Calculated properties

MeNH2 adsorbed on bare Co(0001), adsorbed without dissociation, 1.19/nm² / vdW-DF2 / length of the shortest adsorbate-to-surface N-Co bond 2.19 Å